Computed values

Compound  Space group  System  Functional  Remark  Result
gaseous BOBr  -  name: bromooxoboron  ωB97M-V without VV10//ωB97X-D3(BJ)  -  dipole moment 3.03 D
Mg/Zr co-substituted wurtzite-type AlN with cation fractions x_Mg = 25% and x_Zr = 25% and the dopants successively filling adjacent cation planes normal to [0001]  -  relaxed lattice, Al₂₄Mg₁₂Zr₁₂N₄₈ simulation cell  r2SCAN+rVV10  -  longitudinal sound speed along c at open circuit 8.20 km/s
β-Ga₂O₃  -  tantalum at the gallium position (TaGa), 4i Wyckoff site, 6 O neighbours, mean distance 2.00 Å  DD-RSH-CAM  a lower state may be missing  zero phonon line (hole capture at charge +1) 4.82 eV; relaxation energy (hole capture at charge +1) 1.15 eV; mean phonon energy (hole capture at charge +1) 77 meV; lower bound on the Huang Rhys factor (hole capture at charge +1) 14.9; classical barrier to nonradiative capture (hole capture at charge +1) 2.92 eV; emission peak if radiative (hole capture at charge +1) 3.66 eV
(101̄4) facet of NiCl₂  -  reaction Ni(py)* + 2 Cl* → Ni vacancy + NiCl2(py)(g) (py = pyridine) at a top Ni atom (originally bonded to 5 Cl), surface unit cell of 1.44 nm²  r2SCAN+rVV10  not checked against measurements  desorption energy of the etch product 3.38 eV
InGaZnO₄ in a low-density amorphous state at 4.75 g/cm³  -  O atom (bonded to 2 In and 2 Zn; 2.76 Å from the defect) at an O vacancy holding two H (charge 0; as two H on metals; the missing O was bonded to 1 In and 3 Zn; nearest metals Zn at 1.9 Å, In at 2.0 Å, Zn at 2.1 Å, Zn at 2.9 Å and Zn at 3.1 Å)  HSE06 on r2SCAN geometries  such values missed their lab check; a learned potential made the glass  quadrupole coupling C_Q of ¹⁷O 2.41 MHz
wurtzite ZnO  P6₃mc, #186  cadmium at the zinc position (CdZn), at the chemical-potential limit giving the lowest formation energy, Δμ(Cd) = -1.42 eV, Δμ(Zn) = -2.18 eV (elemental references)  r2SCAN with HSE06 band edges  not checked against measurements  formation energy with Fermi level at valence band top (charge 0) 0.34 eV; formation energy with Fermi level in mid gap 0.34 eV
anion fragmentation (TiF₃(NH₂)⁻ → TiF₃ + NH₂⁻, gas phase)  -  -  ωB97M-V//ωB97X-D3(BJ)  not checked against measurements  dissociation energy at 0 K 4.04 eV
the reaction CH3C(O)CC(CH)O* → CH2C(O)CC(CH)O* + H* on Ir(211)  -  -  harmonic transition-state theory on optB88-vdW//rev-vdW-DF2  the same calculation in rev-vdW-DF2 missed its lab check on barriers  log10 of the forward rate constant in s⁻¹ (200 °C) 5.1; log10 of the forward rate constant in s⁻¹ (300 °C) 6.3; log10 of the forward rate constant in s⁻¹ (400 °C) 7.2; log10 of the backward rate constant in s⁻¹ (300 °C, per site at unit coverages) 2.4